Q: What does HSE06 give for TiNbVW (No. 216) (+1.5% biaxial strain in (001), no Poisson relaxation)?
A: The density of states N(E) averaged over approximately EF ± 0.2 eV is 1.333 states/eV per atom, the mean magnitude of the group velocity on the Fermi surface is 4.432 10⁵ m/s, the strain energy is 8.983 meV/atom and the average in-plane stress (tensile positive) is 5.925 GPa.

Task: estimate the vdW-DF2 result for Lu2PdAg (No. 123) (remark: doubtful).
Answer: density of states N(E) averaged over approximately EF ± 0.2 eV 0.629 states/eV per atom and mean magnitude of the group velocity on the Fermi surface 6.046 10⁵ m/s

Q: What does r2SCAN give for hexagonal diamond Sn (P63/mmc) (-1.5% biaxial strain in the (0001) plane)?
A: The density of states N(E) averaged over approximately EF ± 0.2 eV is 0.029 states/eV per atom, the strain energy is 4.999 meV/atom and the average in-plane stress (tensile positive) is -1.575 GPa.

Q: What does rVV10 give for CuAu2AsS4 (No. 121) (lattice fixed to that of CuAu2AsSe4)?
A: The density of states N(E) averaged over approximately EF ± 0.2 eV is 0.429 states/eV per atom.

Q: What does HSE03 give for L12 ZrRh3 (Pm-3m)?
A: The density of states N(E) averaged over approximately EF ± 0.2 eV is 0.614 states/eV per atom and the mean magnitude of the group velocity on the Fermi surface is 5.828 10⁵ m/s.

Q: What does HSE06 give for AgIrCuAl3 (P2/m)?
A: The density of states N(E) averaged over approximately EF ± 0.2 eV is 0.296 states/eV per atom.

Q: What does vdW-DF-cx give for Y2Cu3Zn (No. 166)?
A: The density of states N(E) averaged over approximately EF ± 0.2 eV is 0.696 states/eV per atom.

Q: What does LDA give for VGa (No. 63) (+1.5% biaxial strain in (001), no Poisson relaxation)?
A: The density of states N(E) averaged over approximately EF ± 0.2 eV is 0.619 states/eV per atom, the mean magnitude of the group velocity on the Fermi surface is 2.646 10⁵ m/s, the strain energy is 6.839 meV/atom and the average in-plane stress (tensile positive) is 5.210 GPa.

Q: What does AM05 give for BaLaCuO4 (No. 107) (biaxial ε∥ = +2%, (001) plane)?
A: The density of states N(E) averaged over approximately EF ± 0.2 eV is 0.243 states/eV per atom.

Q: What does HSE06 give for Hf3SnH (No. 221)?
A: The density of states N(E) averaged over approximately EF ± 0.2 eV is 0.648 states/eV per atom.

Task: estimate the SOGGA result for Nb3B2 (No. 127).
Answer: density of states N(E) averaged over approximately EF ± 0.2 eV 0.280 states/eV per atom

Q: What does r²SCAN+rVV10 give for RhSn2 (No. 225) (biaxial ε∥ = -1%, (001) plane)?
A: The density of states N(E) averaged over approximately EF ± 0.2 eV is 0.354 states/eV per atom, the mean magnitude of the group velocity on the Fermi surface is 8.987 10⁵ m/s, the strain energy is 2.070 meV/atom and the average in-plane stress (tensile positive) is -1.573 GPa.